Computed values

The (101) surface plane of ordered Sr₀.₅Ca₀.₅F₂ (P4/mmm, #123) (film 12.9 angstroms in thickness) was studied in DFT (PBEsol), where its mean nearest-neighbor separation equals 2.380 Å, its height difference between the highest and lowest nuclei in the film equals 11.29 Å and its min. internuclear distance equals 2.332 Å.
The (100) surface of Pt2InAs (Pmn21) (7.4 Å film) was studied in DFT (LDA), where its mean nearest-neighbor separation equals 2.501 Å, its height difference between the highest and lowest nuclei in the film equals 5.970 Å and its min. internuclear distance equals 2.425 Å.
The (010) surface plane of Ag₈CsY (C2/m, #12) (film 4.7 angstroms in thickness) was studied in DFT (PBE), where its mean nearest-neighbor separation equals 2.911 Å, its height difference between the highest and lowest nuclei in the film equals 3.612 Å and its min. internuclear distance equals 2.805 Å.
The (11-20) surface of InGaBi2 (R-3m) (4.3 Å film) was studied in DFT (PBE), where its mean nearest-neighbor separation equals 2.857 Å, its height difference between the highest and lowest nuclei in the film equals 2.869 Å and its min. internuclear distance equals 2.823 Å.
The (110) surface plane of Cl₆CsPtRb (F-43m, #216) (film 14.7 angstroms in thickness) was studied in DFT (PBE), where its mean nearest-neighbor separation equals 2.615 Å, its height difference between the highest and lowest nuclei in the film equals 14.16 Å and its min. internuclear distance equals 2.338 Å.
The (10-10) surface plane of CN₂Ti₂V (P-3m1, #164) (film 5.2 angstroms in thickness) was studied in DFT (PBE) (remark: doubtful), where its mean nearest-neighbor separation equals 1.939 Å, its height difference between the highest and lowest nuclei in the film equals 4.092 Å and its min. internuclear distance equals 1.828 Å.
The (0001) surface plane of As₃NSi₃ (P6₃/m, #176) (film 9.6 angstroms in thickness) was studied in DFT (r2SCAN), where its mean nearest-neighbor separation equals 2.041 Å, its height difference between the highest and lowest nuclei in the film equals 8.127 Å and its min. internuclear distance equals 1.743 Å.
Within DFT (PBE), the (110) surface plane of ordered Hf₀.₅Ti₀.₅O₂ (I4₁/amd, #141) (film 4.8 angstroms in thickness) is found to have a mean nearest-neighbor separation of 1.890 Å, a height difference between the highest and lowest nuclei in the film of 4.420 Å and a min. internuclear distance of 1.841 Å.
Within PBE+D3(BJ), a sheet of 1T-HfS2 (P-3m1) (1 layer) is found to have a mean nearest-neighbor separation of 2.541 Å, a z_max − z_min of the atomic positions of 2.907 Å and a lattice constant a of 3.610 Å.
The (110) surface plane of Al₂CuRu (Cmme, #67) (film 6.5 angstroms in thickness) was studied in DFT (PBE), where its mean nearest-neighbor separation equals 2.522 Å, its height difference between the highest and lowest nuclei in the film equals 4.507 Å and its min. internuclear distance equals 2.497 Å.
The (100) surface plane of Ga₂InPSb₂ (I-4m2, #119) (film 6.4 angstroms in thickness) was studied in DFT (PBEsol), where its mean nearest-neighbor separation equals 2.547 Å, its height difference between the highest and lowest nuclei in the film equals 5.084 Å and its min. internuclear distance equals 2.338 Å.
Within DFT (PBEsol), the (11-20) surface of Co2NiSi6 (P-3m1) (7.5 Å film) is found to have a mean nearest-neighbor separation of 2.292 Å, a height difference between the highest and lowest nuclei in the film of 5.782 Å and a min. internuclear distance of 2.258 Å.
A (10-10)-cut slab of CaGa₂ (t ≈ 8 Å, outermost Ga atoms replaced with Al) was studied in DFT (PBEsol), where its mean nearest-neighbor separation equals 2.811 Å, its z_max − z_min of the atomic positions equals 6.726 Å and its substituent–host NN distance in the slab equals 2.706 Å.
The (110) surface of AlCu (P4/mmm) (11.8 Å film) was studied in DFT (PBEsol), where its mean nearest-neighbor separation equals 2.556 Å, its height difference between the highest and lowest nuclei in the film equals 10.10 Å and its min. internuclear distance equals 2.500 Å.
Within DFT (LDA), the (010) surface of GeSe2 (Fdd2) (9.7 Å film) is found to have a mean nearest-neighbor separation of 2.362 Å, a height difference between the highest and lowest nuclei in the film of 9.446 Å and a min. internuclear distance of 2.346 Å.
The (10-10) surface plane of cinnabar-type mercury(II) selenide (P3₁21, #152) (film 6.1 angstroms in thickness) was studied in DFT (PBEsol), where its mean nearest-neighbor separation equals 2.522 Å, its height difference between the highest and lowest nuclei in the film equals 4.117 Å and its min. internuclear distance equals 2.492 Å.
The (11-20) surface plane of IrPd (R-3m, #166) (film 6.8 angstroms in thickness) was studied in DFT (PBEsol), where its mean nearest-neighbor separation equals 2.608 Å, its height difference between the highest and lowest nuclei in the film equals 5.521 Å and its min. internuclear distance equals 2.523 Å.
Within PBE+D3(BJ), a sheet of BiSbSe2Te (P2/m) (1 layer) is found to have a mean nearest-neighbor separation of 2.880 Å, a z_max − z_min of the atomic positions of 7.286 Å, a lattice constant a of 4.140 Å and a lattice constant b of 7.186 Å.
Within DFT (PBEsol), the (10-11) surface plane of Cu₂La (P6/mmm, #191) (film 13.2 angstroms in thickness) is found to have a mean nearest-neighbor separation of 2.623 Å, a height difference between the highest and lowest nuclei in the film of 11.02 Å and a min. internuclear distance of 2.410 Å.
The (11-20) surface plane of Mg₂NiSn₂Zn (R3m, #160) (film 6.5 angstroms in thickness) was studied in DFT (PBEsol), where its mean nearest-neighbor separation equals 2.598 Å, its height difference between the highest and lowest nuclei in the film equals 4.715 Å and its min. internuclear distance equals 2.510 Å.
The (010) surface plane of ordered Rb₀.₅K₀.₅CuO₂ (Amm2, #38) (film 4.7 angstroms in thickness) was studied in DFT (PBEsol), where its mean nearest-neighbor separation equals 2.005 Å, its height difference between the highest and lowest nuclei in the film equals 3.136 Å and its min. internuclear distance equals 1.814 Å.
A (110)-cut slab of cadmium(II) telluride (t ≈ 12 Å, outermost Te atoms replaced with S) was studied in DFT (PBE), where its mean nearest-neighbor separation equals 2.684 Å, its z_max − z_min of the atomic positions equals 8.865 Å and its substituent–host NN distance in the slab equals 2.550 Å.
Within DFT (PBEsol), the (100) surface plane of ordered W₀.₅Mo₀.₅ (Cmmm, #65) (film 4.7 angstroms in thickness) is found to have a mean nearest-neighbor separation of 2.642 Å, a height difference between the highest and lowest nuclei in the film of 2.961 Å and a min. internuclear distance of 2.627 Å.
Within DFT (PBE), the (001) surface plane of AsNiSe (P2₁3, #198) (film 11.8 angstroms in thickness) is found to have a mean nearest-neighbor separation of 2.394 Å, a height difference between the highest and lowest nuclei in the film of 10.30 Å and a min. internuclear distance of 2.342 Å.